## gaseous FeO(OH), name: hydroxooxoiron
B2GP-PLYP-D3(BJ)//ωB97X-D3(BJ) results
remark: the quartet is spin-contaminated, so the true gap may differ much; a ground state's spin is unsure
ΔE_elec (quartet − sextet): 0.43 eV

## gaseous MoHF⁻, sextet, anion of: fluorohydridomolybdenum
ωB97M-V//ωB97X-D3(BJ) results
ΔE_elec (quartet − sextet): 0.43 eV